Calculations on a substitutional Mo dopant in diamond cubic silicon (lowest-energy configuration for each charge state) with DD-r2SCAN yield a lowest principal value of the defect elastic dipole, q = -1, Fermi energy at the valence-band maximum (expansion positive) of 1.8 eV, an elastic dipole P_mid (intermediate eigenvalue, positive for outward expansion of the crystal), charge -1, E_F = VBM of 1.8 eV and a P_1 in the -1 charge state for E_F = E_v (elastic dipole principal values ordered P_1 ≥ P_2 ≥ P_3, positive for dilatation of the crystal) of 4.2 eV.
Calculations on a vacancy–C defect pair (V_O–C_O) in monoclinic zirconia (lowest-energy configuration for each charge state) with DD-r2SCAN (remark: the supercell may bias an open shell's anisotropy; not checked against measurements) yield a lowest principal value of the defect elastic dipole, q = -1, Fermi energy at the valence-band maximum (expansion positive) of 4.1 eV, an elastic dipole P_mid (intermediate eigenvalue, positive for outward expansion of the crystal), charge -1, E_F = VBM of 5.7 eV and a P_1 in the -1 charge state for E_F = E_v (elastic dipole principal values ordered P_1 ≥ P_2 ≥ P_3, positive for dilatation of the crystal) of 10.6 eV.
Calculations on Os on C's site in C in Fd-3m (in its lowest form at each charge) with hybrid DFT (HSE06) yield a lowest principal value of the defect elastic dipole, q = -1, Fermi energy at the valence-band maximum (expansion positive) of 39.8 eV, an elastic dipole P_mid (intermediate eigenvalue, positive for outward expansion of the crystal), charge -1, E_F = VBM of 39.8 eV and a P_1 in the -1 charge state for E_F = E_v (elastic dipole principal values ordered P_1 ≥ P_2 ≥ P_3, positive for dilatation of the crystal) of 45.8 eV.
With hybrid DFT (HSE06), we obtain for an O–Ti defect pair (O_i–Ti_In) in c-indium oxide (lowest-energy configuration for each charge state) (remark: not checked against measurements) a lowest principal value of the defect elastic dipole, q = +1, Fermi energy at the valence-band maximum (expansion positive) of -2.8 eV, an elastic dipole P_mid (intermediate eigenvalue, positive for outward expansion of the crystal), charge +1, E_F = VBM of -0.5 eV and a P_1 in the +1 charge state for E_F = E_v (elastic dipole principal values ordered P_1 ≥ P_2 ≥ P_3, positive for dilatation of the crystal) of 1.8 eV.
Calculations on Ag replacing Hf in monoclinic HfZrO4 (HZO) in Pc (alloy with ordered site occupancies, energetically preferred defect structure taken separately for each charge) with DD-r2SCAN (remark: not checked against measurements) yield a lowest principal value of the defect elastic dipole, q = -3, Fermi energy at the valence-band maximum (expansion positive) of 11.3 eV, an elastic dipole P_mid (intermediate eigenvalue, positive for outward expansion of the crystal), charge -3, E_F = VBM of 21.2 eV and a P_1 in the -3 charge state for E_F = E_v (elastic dipole principal values ordered P_1 ≥ P_2 ≥ P_3, positive for dilatation of the crystal) of 23.8 eV.
Calculations on a vacancy–vacancy defect pair (V_Zn–V_Zn) in zinc-blende ZnS in F-43m (lowest-energy configuration for each charge state) with DFT (r2SCAN) (remark: the pair may not be bound; not checked against measurements) yield a lowest principal value of the defect elastic dipole, q = -3, Fermi energy at the valence-band maximum (expansion positive) of -9.3 eV, an elastic dipole P_mid (intermediate eigenvalue, positive for outward expansion of the crystal), charge -3, E_F = VBM of -6.8 eV and a P_1 in the -3 charge state for E_F = E_v (elastic dipole principal values ordered P_1 ≥ P_2 ≥ P_3, positive for dilatation of the crystal) of -5.7 eV.
With DFT (r2SCAN), we obtain for C replacing Si in beta-silicon nitride (lowest-energy configuration for each charge state) (remark: the supercell may bias an open shell's anisotropy; not checked against measurements) a lowest principal value of the defect elastic dipole, q = +1, Fermi energy at the valence-band maximum (expansion positive) of -22.1 eV, an elastic dipole P_mid (intermediate eigenvalue, positive for outward expansion of the crystal), charge +1, E_F = VBM of -7.5 eV and a P_1 in the +1 charge state for E_F = E_v (elastic dipole principal values ordered P_1 ≥ P_2 ≥ P_3, positive for dilatation of the crystal) of 5.2 eV.
Calculations on Si on Al's site next to a vacancy of O in α-Al2O3 in R-3c (in its lowest form at each charge) with DFT (r2SCAN) (remark: not checked against measurements) yield a lowest principal value of the defect elastic dipole, q = +1, Fermi energy at the valence-band maximum (expansion positive) of -9.3 eV, an elastic dipole P_mid (intermediate eigenvalue, positive for outward expansion of the crystal), charge +1, E_F = VBM of -5.8 eV and a P_1 in the +1 charge state for E_F = E_v (elastic dipole principal values ordered P_1 ≥ P_2 ≥ P_3, positive for dilatation of the crystal) of 1.6 eV.
With DD-r2SCAN, we obtain for P replacing O in wurtzite zinc oxide in P63mc (lowest-energy configuration for each charge state) (remark: not checked against measurements) a lowest principal value of the defect elastic dipole, q = -1, Fermi energy at the valence-band maximum (expansion positive) of 12.8 eV, an elastic dipole P_mid (intermediate eigenvalue, positive for outward expansion of the crystal), charge -1, E_F = VBM of 12.8 eV and a P_1 in the -1 charge state for E_F = E_v (elastic dipole principal values ordered P_1 ≥ P_2 ≥ P_3, positive for dilatation of the crystal) of 13.5 eV.
With DFT (r2SCAN), we obtain for a substitutional Cd dopant in hexagonal close-packed ruthenium (remark: the same calculation in PBEsol missed its lab check) a minimum principal component of the elastic dipole tensor (positive = expansive) of 8.9 eV, a median of the three elastic dipole tensor eigenvalues (positive when the crystal tends to expand) of 8.9 eV and an elastic dipole tensor, max. principal value (> 0 for expansion) of 13.7 eV.
Calculations on Y replacing La in hexagonal lanthanum oxide in P-3m1 (lowest-energy configuration for each charge state) with DFT (r2SCAN) (remark: the supercell may bias an open shell's anisotropy; not checked against measurements) yield a lowest principal value of the defect elastic dipole, q = -1, Fermi energy at the valence-band maximum (expansion positive) of -4.4 eV, an elastic dipole P_mid (intermediate eigenvalue, positive for outward expansion of the crystal), charge -1, E_F = VBM of -1.9 eV and a P_1 in the -1 charge state for E_F = E_v (elastic dipole principal values ordered P_1 ≥ P_2 ≥ P_3, positive for dilatation of the crystal) of -1.6 eV.
With DD-r2SCAN, we obtain for Zr replacing Mg in cubic MgO (magnesium oxide) in Fm-3m (lowest-energy configuration for each charge state) (remark: the supercell may bias an open shell's anisotropy; not checked against measurements) a lowest principal value of the defect elastic dipole, q = +1, Fermi energy at the valence-band maximum (expansion positive) of 8.8 eV, an elastic dipole P_mid (intermediate eigenvalue, positive for outward expansion of the crystal), charge +1, E_F = VBM of 11.9 eV and a P_1 in the +1 charge state for E_F = E_v (elastic dipole principal values ordered P_1 ≥ P_2 ≥ P_3, positive for dilatation of the crystal) of 11.9 eV.
Calculations on a H–Si defect pair (H_i–Si_Ga) in zinc-blende gallium phosphide in F-43m (lowest-energy configuration for each charge state) with DFT (r2SCAN) (remark: the pair may not be bound; not checked against measurements) yield a lowest principal value of the defect elastic dipole, q = +2, Fermi energy at the valence-band maximum (expansion positive) of 3.7 eV, an elastic dipole P_mid (intermediate eigenvalue, positive for outward expansion of the crystal), charge +2, E_F = VBM of 3.9 eV and a P_1 in the +2 charge state for E_F = E_v (elastic dipole principal values ordered P_1 ≥ P_2 ≥ P_3, positive for dilatation of the crystal) of 9.0 eV.
Calculations on La on Ga's site next to a vacancy of Ga in wurtzite GaN in P63mc (in the lowest form on its migration path) with hybrid DFT (HSE06) (remark: a rival form or path lies close; not checked against measurements) yield a lowest principal value of the defect elastic dipole, q = -3, Fermi energy at the valence-band maximum (expansion positive) of 5.5 eV, an elastic dipole P_mid (intermediate eigenvalue, positive for outward expansion of the crystal), charge -3, E_F = VBM of 28.8 eV and a P_1 in the -3 charge state for E_F = E_v (elastic dipole principal values ordered P_1 ≥ P_2 ≥ P_3, positive for dilatation of the crystal) of 30.9 eV.
With RPBE, we obtain for a vacancy–Pd defect pair (V_Al–Pd_Al) in cubic Al (aluminum) in Fm-3m (at the global minimum of its migration energy profile) (remark: a rival form or path lies close; the same calculation in PBEsol missed its lab check) a minimum principal component of the elastic dipole tensor (positive = expansive) of -5.8 eV, a median of the three elastic dipole tensor eigenvalues (positive when the crystal tends to expand) of -4.2 eV and an elastic dipole tensor, max. principal value (> 0 for expansion) of -4.0 eV.
Calculations on a vacancy–W defect pair (V_Ni–W_Ni) in MnP-type nickel monosilicide in Pnma (at the global minimum of its migration energy profile) with DFT (r2SCAN) (remark: a rival form or path lies close; not checked against measurements) yield a minimum principal component of the elastic dipole tensor (positive = expansive) of 1.0 eV, a median of the three elastic dipole tensor eigenvalues (positive when the crystal tends to expand) of 4.8 eV and an elastic dipole tensor, max. principal value (> 0 for expansion) of 8.4 eV.